compound & symmetry & case & theory & remark & result & measured \\
\hline
NaAlGa & P4/nmm, No. 129 & - & PW91 & doubtful & density of states within about 0.2 eV of the Fermi level 0.380 states/eV per atom & - \\
CsCl-type RuAl & - & - & revPBE & - & density of states within about 0.2 eV of the Fermi level 0.824 states/eV per atom; mean Fermi velocity 5.364 10⁵ m/s & - \\
siderite (FeCO3) & R-3c & +3% uniaxial strain along [1-100], other dimensions held & r2SCAN & - & density of states within about 0.2 eV of the Fermi level 0.823 states/eV per atom; spin polarisation near the Fermi level -100 %; largest spin moment on one atom 3.687 μB; energy relative to the unstrained cell 5.609 meV/atom; uniaxial stress, positive in tension 6.653 GPa & unstrained FeCO3 (calcite type, R-3c): ordered moment 5 μB (for Fe, neutron diffraction) \\
CoAs & P6_3/mmc, No. 194 & - & WC & - & density of states within about 0.2 eV of the Fermi level 0.643 states/eV per atom; mean Fermi velocity 4.786 10⁵ m/s & - \\
Pd2Si & Fm-3m, No. 225 & (001)-plane biaxial strain: +1.5%, cell clamped out of plane & BLYP & - & density of states within about 0.2 eV of the Fermi level 0.612 states/eV per atom; mean Fermi velocity 5.803 10⁵ m/s; energy relative to the unstrained cell 4.946 meV/atom; mean in-plane stress, positive in tension 3.050 GPa & - \\
AlCu & P-1 & -2% uniaxial strain along [001] & LDA & - & density of states within about 0.2 eV of the Fermi level 0.211 states/eV per atom & - \\
NiSi2 & Fm-3m & - & rSCAN & - & density of states within about 0.2 eV of the Fermi level 0.273 states/eV per atom; mean Fermi velocity 6.786 10⁵ m/s & - \\
Hf2ZrSe4Te2 & P3m1, No. 156 & +1% equibiaxial strain in (0001) & rev-vdW-DF2 & - & density of states within about 0.2 eV of the Fermi level 0.214 states/eV per atom; energy relative to the unstrained cell 1.949 meV/atom; mean in-plane stress, positive in tension 1.170 GPa & - \\
MoReS4 & - & 2D slab, isotropic in-plane strain of +6% & LDA & - & density of states within about 0.2 eV of the Fermi level 0.629 states/eV per atom & - \\
Hf2Ta3C5 & C2/m, No. 12 & - & revTPSS & - & density of states within about 0.2 eV of the Fermi level 0.262 states/eV per atom & - \\
rutile WO2 & P42/mnm & - & PBE & - & density of states within about 0.2 eV of the Fermi level 0.265 states/eV per atom; shear modulus (Hill average) 153.3 GPa; Young's modulus (Hill average) 391.2 GPa; elastic constant C11 432.1 GPa; elastic constant C12 317.8 GPa; elastic constant C13 154.7 GPa & - \\
Mo6IrAu & Pm-3, No. 200 & +2% equibiaxial strain in (110) & PBE & - & density of states within about 0.2 eV of the Fermi level 1.060 states/eV per atom; energy relative to the unstrained cell 11.65 meV/atom; mean in-plane stress, positive in tension 6.032 GPa & - \\